At the optB88-vdW//rev-vdW-DF2 level, MoO2Br2* + Si(CH3)3* → MoO2Br* + SiBr(CH3)3* on Mo(110) (remark: the same calculation in rev-vdW-DF2 missed its lab check; the saddle is only one stage's, and another may be higher; DFT didn't follow the whole path) shows an activation energy relative to the separately adsorbed reactants of 2.08 eV. At the PBEsol with a finer k-mesh on r²SCAN+rVV10 geometries level, a ferroelectric Pca2_1 Hf0.5Zr0.5O2(001) film sandwiched between W(110) electrodes under short-circuit conditions (bcc W strained to fit an ordered-alloy film of 8 cation layers, sharp interfaces, single domain, P defined relative to cubic fluorite, top-electrode interface with 100% La substitution in the outermost cation layer and 1/2 O removed per substituent, poled away from the top electrode) (remark: the same calculation in HSE06 missed its lab check) shows an electron Schottky barrier height with polarization pointing away from the interface of 1.97 eV, an electron barrier height for polarization directed toward the interface of 1.65 eV, a hole Schottky barrier height with polarization pointing away from the interface of 2.07 eV and a hole Schottky barrier height with polarization pointing toward the interface of 2.39 eV. At the transition-state theory on rev-vdW-DF2//r²SCAN+rVV10 level, tricarbonyl(cycloheptatriene)molybdenum adsorbed on a full inhibitor layer of acetylacetone (enol) (bound by Hacac → C5H7O2* + ½ H2; 2.7 per nm²) on bare (110) face of tungsten (lateral cell area 1.48 nm², under 10 Pa of gas) (remark: not checked against measurements; with estimated vibrations) shows a log10 θeq of the intact molecule at 250 °C, neglecting reactions of -9.7. At the ωB97M-V//PBE0-D3(BJ) level, the gas-phase reaction PtMe2(cod) → PtMe(cod) + Me (cod: 1,5-cyclooctadiene) (remark: not checked against measurements) shows a reaction enthalpy for bond cleavage at 298 K of 298.7 kJ/mol, a Gibbs free energy change of the reaction at 298 K and 1 bar of 246 kJ/mol, a Gibbs free energy change of the reaction at 500 K and 1 bar of 209 kJ/mol and a Gibbs free energy change of the reaction at 700 K and 1 bar of 174 kJ/mol. At the optB88-vdW on rev-vdW-DF2 geometries level, an ordered monolayer of the thiol C11H24S (R-SH → RS* + ½ H2, R = undecyl) on Ru(0001) (clean surface) (remark: this kind of calculation missed its lab check) shows a most stable coverage by energy per molecule (among 3.97, 4.54 and 5.29) of 3.97 molecules/nm². According to rev-vdW-DF2 with spin-orbit coupling, the PtS2(1L)/Ga2S3(1L) stack (polar Ga2S3, α-In2Se3 prototype) (1×1 on 1×1, polar layer lattice-matched by strain and polarized toward PtS2, contact on its tetrahedral side) (remark: not checked against measurements) has a valence band maximum at 0.27 of the way from Γ to M relative to the upper vacuum level of -5.610 eV, a layer 1 contribution to the VBM (layers counted from the bottom) of 100 %, a layer 2 contribution to the VBM (layers counted from the bottom) of 0.00 %, a conduction band edge position Ec relative to the upper vacuum level, at 0.46 of the way from the zone center to M of -4.774 eV, a contribution of layer 1 from the bottom to the conduction band minimum of 3 % and a contribution of layer 2 from the bottom to the conduction band minimum of 97 %. At the ωB97M-V without VV10//ωB97X-D3(BJ) level, gaseous Ga(CF3)2 (name: bis(trifluoromethyl)gallium) shows a total dipole moment of 2.53 D. At the HSE06 level, interstitial Fe in beta-Si3N4 (P63/m) (net spin 2 μB at charge 0 and 3 μB at charge -1, in a metastable form at charge 0) (remark: a lower electronic state was found; such values missed their lab check) shows a lattice relaxation energy in charge state 0, starting from the relaxed structure of charge state -1 of 1.05 eV, a Huang-Rhys parameter for charge state 0, from the relaxed geometry of charge state -1 of 30, an effective vibrational quantum ħΩ at charge 0 along the generalized coordinate Q between charge states 0 and -1 of 30 meV, a lattice relaxation energy in charge state -1, starting from the relaxed structure of charge state 0 of 0.83 eV, a Huang-Rhys parameter for charge state -1, from the relaxed geometry of charge state 0 of 25 and an effective vibrational quantum ħΩ at charge -1 along the generalized coordinate Q between charge states 0 and -1 of 27 meV.